First-principles data

## orthorhombic TaSnLaO6 in Pna21
r2SCAN+rVV10 results
E_form: -3.0 eV/atom

## monoclinic YSr4CsAs4 in P2/m
r²SCAN results
E_form: -1.2 eV/atom

## AlMo3N5 in Cmcm
r²SCAN results
E_form: -0.8 eV/atom

## tetragonal Hf2Si3Bi2 in I4/mmm
r2SCAN+rVV10 results
E_form: -0.2 eV/atom

## Ag2InAlO4 in P312
r²SCAN results
E_form: -1.7 eV/atom

## Ti(CO3)2 in Pa-3
r2SCAN+rVV10 results
E_form: -2.0 eV/atom

## orthorhombic VTi2SiP5 in Pmmn
r2SCAN+rVV10 results
E_form: -0.8 eV/atom

## monoclinic Fe9Mn3O16 in Cm
r2SCAN+U results
E_form: -1.8 eV/atom

## tetragonal NiCo4 in I4/m
r²SCAN results
E_form: 0.0 eV/atom

## monoclinic Ni3Fe3Sb4 in Pm
r2SCAN+rVV10 results
E_form: -0.2 eV/atom

## orthorhombic Zn2Ca3S5 in Pnma
r²SCAN results
E_form: -1.8 eV/atom

## orthorhombic Zn2OsMn4MoC in Pmmm
r²SCAN results
E_form: 0.0 eV/atom

## triclinic In3C5F5 in P1
r2SCAN+rVV10 results
E_form: -1.4 eV/atom

## triclinic BaAl2O6Te in P-1
r²SCAN results
E_form: -2.6 eV/atom

## orthorhombic GaScSiO5 in Pnma
r²SCAN results
E_form: -3.0 eV/atom

## triclinic WLaO5 in P-1
r2SCAN+rVV10 results
E_form: -2.8 eV/atom

## tetragonal PtNi2F6 in P42/mnm
r2SCAN+U results
E_form: -1.8 eV/atom

## orthorhombic IrFeMn in Cmcm
r²SCAN results
E_form: -0.2 eV/atom

## SbCN2S2F6 in P-1
r2SCAN+rVV10 results
E_form: -1.4 eV/atom

## monoclinic WAlO4 in C2/m
r2SCAN+U results
E_form: -2.7 eV/atom

## orthorhombic Mo2Sb3P2 in Pmm2
r2SCAN+rVV10 results
E_form: -0.3 eV/atom

## tetragonal Zn2SiTe4 in I-4
r2SCAN+rVV10 results
E_form: -0.3 eV/atom

## triclinic V2PdMgO6 in P1
r2SCAN+U results
E_form: -2.2 eV/atom

## TiNbSn2 in Pmm2
r²SCAN results
E_form: -0.2 eV/atom